First-principles data

Calculations on SnGeSi6 (space group Cm) (+1.6% biaxial strain in the (010) plane) with GGA-PBE yield an energy relative to the unstrained cell of 5.956 meV/atom and a mean in-plane stress, positive in tension of 2.635 GPa.
Calculations on cubic ordered Sn₀.₁₂₅Si₀.₈₇₅ (space group P4̄3m, No. 215) (-0.5% biaxial strain in the (001) plane) with PET-OMAD-S (machine-learned potential) yield an energy relative to the unstrained cell of 0.368 meV/atom and a mean in-plane stress, positive in tension of -0.574 GPa.
With GGA-PBE, we obtain for a free-standing 2D crystal of hafnium pentatelluride (HfTe₅) (+1.5% biaxial strain in its plane) an energy relative to the unstrained cell of 3.675 meV/atom and a mean in-plane stress, positive in tension of 0.969 N/m.
With GGA-PBEsol, we obtain for cubic Nd₂O₇V₂ (space group Fd3̄m, No. 227) (+1.5% biaxial strain in the (001) plane) (remark: doubtful) an energy relative to the unstrained cell of 6.268 meV/atom.
Calculations on trigonal MoS₂Te₂W (space group P3m1, No. 156) (-0.75% biaxial strain in the (0001) plane) with PBE+D3(BJ) yield an energy relative to the unstrained cell of 1.707 meV/atom and a mean in-plane stress, positive in tension of -1.672 GPa.
With MACE-MPA-0 (machine-learned potential), we obtain for monoclinic HfO₈Ti₂W (space group Cm, No. 8) (+3% uniaxial strain along [010]) an energy relative to the unstrained cell of 6.336 meV/atom and a uniaxial stress, positive in tension of 4.942 GPa.
With GGA-PBE, we obtain for YAl3N4 (space group Cmmm) (+3% biaxial strain in the (001) plane) an energy relative to the unstrained cell of 26.76 meV/atom and a mean in-plane stress, positive in tension of 13.62 GPa.
Calculations on tetragonal calcium hydride bromide (CaHBr) (space group P4/nmm, No. 129) (+1% biaxial strain in the (001) plane) with SevenNet-l3i5+D3(BJ) (machine-learned potential) yield an energy relative to the unstrained cell of 0.899 meV/atom and a mean in-plane stress, positive in tension of 0.737 GPa.
Calculations on chalcopyrite beryllium silicon nitride (+2.4% uniaxial strain along [001]) with GGA-PBE yield an energy relative to the unstrained cell of 4.706 meV/atom and a uniaxial stress, positive in tension of 7.688 GPa.
With PET-MAD-S 1.6 (machine-learned potential), we obtain for rhombohedral GaO₆Sc₃ (space group R3, No. 146) (-3% biaxial strain in the (11-20) plane) an energy relative to the unstrained cell of 20.17 meV/atom and a mean in-plane stress, positive in tension of -10.03 GPa.
With Stillinger-Weber (force field), we obtain for zinc-blende ZnS (space group F4̄3m, No. 216) (+2.4% shear strain between [001] and [110]) an energy relative to the unstrained cell of 0.855 meV/atom and a shear stress of 0.587 GPa.
With MACE-MPA-0+D3(BJ) (machine-learned potential), we obtain for NaCl-type rubidium bromide (-1.5% biaxial strain in the (110) plane) an energy relative to the unstrained cell of 1.188 meV/atom and a mean in-plane stress, positive in tension of -0.319 GPa.
With PET-OMat-S (machine-learned potential), we obtain for tetragonal N₃Nb₄ (-1.5% biaxial strain in the (110) plane) an energy relative to the unstrained cell of 7.430 meV/atom and a mean in-plane stress, positive in tension of -6.521 GPa.
With SevenNet-l3i5 (machine-learned potential), we obtain for trigonal ordered Cd₀.₅Zn₀.₅O (space group P3m1, No. 156) (-3% uniaxial strain along [0001], other dimensions held) an energy relative to the unstrained cell of 7.445 meV/atom and a uniaxial stress, positive in tension of -5.432 GPa.
Calculations on rock-salt lithium hydride (+1.8% shear strain between [110] and [001]) with GGA-PBE yield an energy relative to the unstrained cell of 0.399 meV/atom and a shear stress of 0.882 GPa.
Calculations on Na6PBi (space group R-3m) (+3.6% biaxial strain in the (0001) plane) with GGA-PBEsol yield an energy relative to the unstrained cell of 9.668 meV/atom and a mean in-plane stress, positive in tension of 1.858 GPa.
Calculations on monoclinic GeO₆Si₂ (space group C2, No. 5) (+1% uniaxial strain along [001]) with GGA-PBE yield an energy relative to the unstrained cell of 0.365 meV/atom and a uniaxial stress, positive in tension of 0.862 GPa.
With GGA-PBEsol, we obtain for tetragonal ordered Hf₀.₅Zr₀.₅O₂ (space group P4̄m2, No. 115) (+4.5% biaxial strain in the (001) plane, other dimensions held) an energy relative to the unstrained cell of 76.26 meV/atom and a mean in-plane stress, positive in tension of 23.04 GPa.
Calculations on orthorhombic distrontium silicide (+1.5% biaxial strain in the (010) plane) with PET-MAD-S 1.6 (machine-learned potential) yield an energy relative to the unstrained cell of 2.736 meV/atom and a mean in-plane stress, positive in tension of 0.885 GPa.
Calculations on CdAl2GeO6 (space group R3) (+1.5% shear strain between [1-100] and [11-20]) with GGA-PBE yield an energy relative to the unstrained cell of 0.690 meV/atom and a shear stress of 1.473 GPa.
Calculations on orthorhombic GaIn₃Se₂Te₂ (space group F222, No. 22) (-2% uniaxial strain along [001]) with GGA-PBEsol yield an energy relative to the unstrained cell of 1.836 meV/atom and a uniaxial stress, positive in tension of -0.953 GPa.
With MACE-MPA-0 (machine-learned potential), we obtain for tetragonal PbSe₂Sn₃Te₂ (space group I4/mmm, No. 139) (-3% biaxial strain in the (001) plane) an energy relative to the unstrained cell of 20.93 meV/atom and a mean in-plane stress, positive in tension of -3.937 GPa.
Calculations on hexagonal CaPt₅ (space group P6/mmm, No. 191) (-1% biaxial strain in the (11-20) plane) with PET-OMat-S (machine-learned potential) yield an energy relative to the unstrained cell of 3.351 meV/atom and a mean in-plane stress, positive in tension of -2.881 GPa.
With LDA, we obtain for trigonal MoS₇SeW₃ (space group P3m1, No. 156) (+2% biaxial strain in the (0001) plane) an energy relative to the unstrained cell of 12.33 meV/atom and a mean in-plane stress, positive in tension of 5.596 GPa.
With PBE+D3(BJ), we obtain for trigonal S₃Se₃Sn₂Ti (space group P3m1, No. 156) (+2.4% biaxial strain in the (0001) plane) an energy relative to the unstrained cell of 10.20 meV/atom and a mean in-plane stress, positive in tension of 3.050 GPa.
Calculations on In4AsN3 (space group P-43m) (-0.75% uniaxial strain along [001]) with LDA yield an energy relative to the unstrained cell of 0.177 meV/atom and a uniaxial stress, positive in tension of -0.486 GPa.
With PET-OMat-S (machine-learned potential), we obtain for RuGe (space group Pm-3m) (+1.2% uniaxial strain along [001]) an energy relative to the unstrained cell of 2.001 meV/atom and a uniaxial stress, positive in tension of 3.741 GPa.
With PET-OMat-S (machine-learned potential), we obtain for Fe3PtNi2 (space group C2/m) (+2% biaxial strain in the (001) plane) an energy relative to the unstrained cell of 7.874 meV/atom and a mean in-plane stress, positive in tension of 5.064 GPa.
With SevenNet-0 (machine-learned potential), we obtain for HfNb2V3N6 (space group P3m1) (+1% uniaxial strain along [11-20]) an energy relative to the unstrained cell of -15.61 meV/atom and a uniaxial stress, positive in tension of 1.634 GPa.
Calculations on wurtzite magnesium telluride (+2% biaxial strain in the (11-20) plane, other dimensions held) with PET-MAD-S 1.6 (machine-learned potential) yield an energy relative to the unstrained cell of 6.648 meV/atom and a mean in-plane stress, positive in tension of 1.513 GPa.
Calculations on tetragonal ordered Hf₀.₂₅Zr₀.₇₅O₂ (space group P4̄m2, No. 115) (+3.6% shear strain between [110] and [001]) with PET-OMat-S (machine-learned potential) yield an energy relative to the unstrained cell of 0.689 meV/atom and a shear stress of 0.557 GPa.
With PBEsol+D3(BJ), we obtain for trigonal AsIn₆Sb₅ (space group P3m1, No. 156) (+3% biaxial strain in the (0001) plane, other dimensions held) an energy relative to the unstrained cell of 19.99 meV/atom and a mean in-plane stress, positive in tension of 2.991 GPa.